Task: estimate the r2SCAN meta-GGA result for Fe5Zn2Ga in I4/mmm, No. 139.
Answer: quadrupole coupling size (Ga) 3.32 MHz and highest NQR line (Ga) 1.66 MHz

Q: What does r2SCAN+rVV10 give for Cs2PtBr4Cl2 in I4/mmm, No. 139?
A: The quadrupole coupling size (Br) is 427 MHz, the highest NQR line (Br) is 214 MHz, the field gradient Vzz (Cl) is 26.8 ×10²¹ V/m², the field gradient's asymmetry (Cl) is 0.00, the quadrupole coupling size (Cl) is 53.0 MHz and the highest NQR line (Cl) is 26.5 MHz.

Task: estimate the r2SCAN meta-GGA result for diaspore (AlO(OH)) in Pnma.
Answer: quadrupole coupling size (H) 0.194 MHz and highest NQR line (H) 0.146 MHz

Q: What does r2SCAN meta-GGA give for Sr2InGaS5 in Cmc21, No. 36?
A: The quadrupole coupling size (Ga) is 16.6 MHz and the highest NQR line (Ga) is 8.87 MHz.

Q: What does r2SCAN meta-GGA give for Zr6CoAs2 in P-62m, No. 189?
A: The quadrupole coupling size (As) is 10.1 MHz and the highest NQR line (As) is 5.06 MHz.

Task: estimate the r2SCAN+rVV10 result for TlBaLaBr6 in P-31c, No. 163.
Answer: quadrupole coupling size (Br) 51.3 MHz and highest NQR line (Br) 27.8 MHz

Q: What does r2SCAN+U give for Na2Ni3Cl8 in R-3m, No. 166?
A: The quadrupole coupling size (Ni) is 5.72 MHz and the highest NQR line (Ni) is 2.86 MHz.

Q: What does r2SCAN+rVV10 give for NaInSn2Br8 in P2/m, No. 10?
A: The quadrupole coupling size (In) is 33.8 MHz, the highest NQR line (In) is 5.35 MHz, the field gradient Vzz (Sn) is -3.79 ×10²¹ V/m² and the field gradient's asymmetry (Sn) is 0.65.

Task: estimate the r2SCAN+rVV10 result for Cs2SrPbBr6 in P4/mmm, No. 123.
Answer: quadrupole coupling size (Sr) 6.31 MHz, highest NQR line (Sr) 1.05 MHz, field gradient Vzz (Pb) 2.59 ×10²¹ V/m² and field gradient's asymmetry (Pb) 0.00

Task: estimate the r2SCAN meta-GGA result for Ta5Nb2Mn in Pbam.
Answer: quadrupole coupling size (Mn) 15.8 MHz and highest NQR line (Mn) 4.45 MHz

Task: estimate the r2SCAN meta-GGA result for BaLaAlO4 in P212121, No. 19.
Answer: quadrupole coupling size (La) 56.3 MHz, highest NQR line (La) 11.8 MHz, field gradient Vzz (Al) -1.31 ×10²¹ V/m², field gradient's asymmetry (Al) 0.95, quadrupole coupling size (Al) 4.65 MHz and highest NQR line (Al) 1.24 MHz

Task: estimate the r2SCAN+rVV10 result for Rb2NaBiBr6 in P21/c.
Answer: quadrupole coupling size (Na) 0.384 MHz, highest NQR line (Na) 0.210 MHz, field gradient Vzz (Bi) 2.26 ×10²¹ V/m², field gradient's asymmetry (Bi) 0.76, quadrupole coupling size (Bi) 23.1 MHz and highest NQR line (Bi) 3.66 MHz